Computed values

## indium gallium oxide (amorphous, 3 In per 1 Ga), Ga atom (neighbours O at 1.80, 1.84, 1.84 and 1.94 Å; nearest metal Ga at 3.29 Å; 2.43 Å from the defect) at interstitial H (charge +1; as a hydroxyl; nearest metals Ga at 2.4 Å, In at 2.6 Å, In at 2.7 Å, In at 3.4 Å and In at 3.6 Å)
HSE06 on r2SCAN geometries results
remark: such values missed their lab check; a learned potential made the glass
⁷¹Ga C_Q: 23.5 MHz
EFG asymmetry parameter η: 0.88